DFT results

crystal, space group, case, functional, remark, result
α-SiO2(0001) (quartz) with 9.7 geminal Si–OH groups per nm², -, "C atom (in C12H33HfN4; bonded to 3 H and C; C-C 1.53 Å; one of 3 alike) of reacted Hf(NEtMe)4 (turned into C12H33HfN4 (with H from the slab, on O)), areal coverage of 0.70 per square nanometer", PBEsol ΔSCF on r2SCAN+rVV10 geometries, not checked against measurements; other products may be lower, shift in C 1s binding energy from that of C bonded to 3 H and another C in tetrakis(ethylmethylamino)hafnium vapour -0.09 eV
Al3 In1 P4, "P-43m, No. 215", "Ru(i) center, atomically ordered alloy", r²SCAN, -, Bader charge of the Ru atom in charge state +2 -0.11 e; Bader charge of the Ru atom in charge state +1 -0.29 e; Bader charge of the Ru atom in charge state 0 -0.46 e; Bader charge of the Ru atom in charge state -1 -0.61 e; Bader charge of the Ru atom in charge state -2 -0.85 e
amorphous ternary oxide containing indium and gallium in a mole ratio of 1 to 5, -, "O atom (bonded to 1 In and 2 Ga; 2.31 Å from the defect) at an O vacancy holding two H (charge 0; as two H on metals; the missing O was bonded to 1 In and 2 Ga; nearest metals Ga at 1.6 Å, Ga at 2.1 Å, In at 2.4 Å, Ga at 3.2 Å and Ga at 3.6 Å)", HSE06 on r2SCAN geometries, such values missed their lab check; a learned potential made the glass, electric quadrupole coupling constant C_Q of the O-17 nucleus 5.12 MHz
hydroxylated bixbyite Y2O3(111) surface with 3.1 bridging OH/nm², -, "band of the symmetric Mo-O stretch of O bonded to Mo and Y (one mode per cell) at the reacting site after the step O-H* + MoO2Cl2 → O-MoO2Cl* + HCl, slab model with a cell area of 1.9 nm²", GGA-PBEsol, the product may have lower forms, mean bond length ⟨r⟩ of the stretching bonds 1.730 Å
clean Ge(001)-(2×1) surface, -, "gain peak (mostly the Ge-H stretch of GeH bonded to B and two Ge) in the infrared difference spectrum (after less before, reacting groups only, field normal to the surface, 20 cm-1 line width) of the step BH3(g) → BH2* + H* (at the two atoms of one dimer (bare Ge and bare Ge)), slab model with a cell area of 2.6 nm²", r2SCAN+rVV10, "other bonds also changed, which the equation doesn't show; the product may have lower forms", harmonic wavenumber 1993 cm-1
reaction in which ClO⁻ in water oxidizes the silicon–silicon bond of the Si model cluster SiHF2-SiH3, -, "1 M etchant, 3 extra explicit solvent waters, competing path to the lowest found, oxidation in multiple steps", LC-ωPBE-D3(BJ)/SMD//B3LYP-D4, "this method missed its lab check; rough, as a constrained structure stands in for a saddle; only the oxidant's O transfer was searched, and its Cl transfer may be much faster", Gibbs free energy of activation ΔG‡ at 25 °C for the greatest climb from the reactants or any previously reached minimum 52.4 kJ/mol
bixbyite dysprosium(III) oxide, -, "Na(Dy) center, site 8a, first shell 6 × O at 2.28 Å on average, μ_i = μ_i(elemental)", rev-vdW-DF2 with HSE06 band edges, the guest's 4f shell is frozen; not checked against measurements, midgap formation energy 6.08 eV; ground-state defect charge for E_F − E_V = E_g/2 -2 e
"gas-phase reaction of cobalt acetylacetonate, Co(acac)2, with OH to form Co(CH3C(O)CHC(CH2)O)(acac) and H2O", -, acac: acetylacetonate, r2SCAN-D4//ωB97X-D3(BJ), the same calculation in ωB97M-V missed its lab check on activation energies, "activation enthalpy at 298 K (from separated reactants, quintet path) -33.6 kJ/mol"
amorphous 1:2:1 indium-gallium-zinc oxide, -, "Ga atom (bonded to 5 O at 1.84 to 2.06 Å), quenched sample no. 7, free of defects", r2SCAN with semicore states, such values missed their lab check; a learned potential made the glass, ⁷¹Ga quadrupolar coupling constant C_Q -14.4 MHz
m-HfO2(001) on a-SiO2, -, Hf atom (bonded to 4 O at 1.94 to 2.23 Å and 1 Hf at 3.23 Å; 1.7 Å from the defect's centre; 1.0 Å into the monoclinic HfO2 from the interface) at an O vacancy (charge 0; 0.8 Å into the monoclinic HfO2 from the interface) in a stack, PBEsol ΔSCF on HSE06 geometries, atoms' shifts narrowly missed their lab check; one small model of the interface; the frozen core made Hf's shifts 21% too large in test molecules, Hf 4f XPS chemical shift from the mean line inside the monoclinic HfO2 layer of the defect-free stack -0.54 eV; initial-state contribution to the Hf 4f core-level shift relative to the average line inside defect-free monoclinic HfO2 -0.38 eV; final-state component of the Hf 4f CLS vs. the mean line in the interior of pristine m-HfO2 -0.16 eV
hafnium dioxide (HfO2), "Pca2_1, No. 29", Li(Hf) center, r2SCAN with HSE06 band edges, the carriers may be the host's own; a charge may not be stable, q_max (stable charge states) 3 e
amorphous In-Ga-Zn oxide (In:Ga:Zn = 4:2:3), -, "O atom (bonded to 1 In and 2 Ga; 2.84 Å from the defect) at an O vacancy holding one H (charge -1; as H on metal; the missing O was bonded to 1 In, 1 Ga and 2 Zn; nearest metals Ga at 1.7 Å, Zn at 1.9 Å, Zn at 1.9 Å, In at 2.6 Å and Ga at 3.2 Å)", r²SCAN, "such values missed their lab check; a learned potential made the glass; metals trap two of the electrons, and in HSE06 such forms are almost never as stable as charge +1", electric quadrupole coupling constant C_Q of the O-17 nucleus 5.26 MHz; electric-field-gradient (EFG) asymmetry η 0.43